tantalum phosphide TaP (space group I4_1md), -3% isotropic strain within the (100) plane / DFT-r2SCAN / volume: 15.2 Å³ per atom